Co$_2$Ni$_3$Si$_{10}$ (Immm) | r2SCAN | a: 3.775 Å | b-axis length: 5.332 Å | lattice constant c: 18.88 Å | ρ$_{calc}$: 5.023 g cm⁻³ | avg. NN distance r$_{NN}$: 2.286 Å | average distance d$_{avg}$ from Ni to the 8 nearest atoms: 2.322 Å
Ag$_3$Pt (R-3m) | r2SCAN | a: 2.831 Å | lattice constant c: 28.59 Å | ρ$_{calc}$: 13.02 g cm⁻³ | avg. NN distance r$_{NN}$: 2.831 Å | shortest nearest-neighbor distance: 2.831 Å
F$_5$KN$_2$O$_2$S (P2$_1$/m), Cl-for-O substitution (ClO) (2-fold site), 1 of 8 replaced | r²SCAN+D3(BJ) | a: 5.612 Å | b-axis length: 5.495 Å | lattice constant c: 10.22 Å | ⟨d$_{NN}$⟩ at the dopant site: 2.509 Å | atomic volume change ΔΩ/Ω$_0$: 8.955 %
Al$_6$AuPd$_5$ (P2/m) | r2SCAN | a: 4.363 Å | b-axis length: 6.081 Å | lattice constant c: 6.884 Å | ρ$_{calc}$: 8.511 g cm⁻³ | avg. NN distance r$_{NN}$: 2.618 Å | β (conventional cell): 107.9 degrees
As$_5$BGa$_4$ (I-4), Ge-for-As substitution (GeAs) (next to 4 Ga), 1 of 15 replaced | r2SCAN | a: 8.681 Å | lattice constant c: 5.482 Å | average of the 4 shortest interatomic distances from the doping site: 2.395 Å | atomic volume change ΔΩ/Ω$_0$: 0.108 %
GaNi$_{14}$V (P4/mmm), Pd-for-Ni substitution (Pd$_{Ni}$) (site 1 of 5), 1 of 28 replaced | r2SCAN (remark: doubtful) | a: 4.982 Å | lattice constant c: 7.032 Å | average of the 12 shortest interatomic distances from the doping site: 2.526 Å | atomic volume change ΔΩ/Ω$_0$: 1.411 %
GaO$_2$PS$_2$ (P1), Sb-for-S substitution (SbS) (site 1 of 2), 1 of 12 replaced | HSE06 | a: 5.160 Å | b-axis length: 5.423 Å | lattice constant c: 5.562 Å | average of the 2 shortest interatomic distances from the doping site: 2.558 Å | atomic volume change ΔΩ/Ω$_0$: 2.966 %
NbI$_5$ (niobium pentaiodide) (P2$_1$/c), Se-for-I substitution (SeI) (site 2 of 5), 1 of 20 replaced | r²SCAN+D3(BJ) | a: 10.68 Å | b-axis length: 6.372 Å | lattice constant c: 14.05 Å | ⟨d$_{NN}$⟩ at the dopant site: 2.300 Å | atomic volume change ΔΩ/Ω$_0$: -2.701 %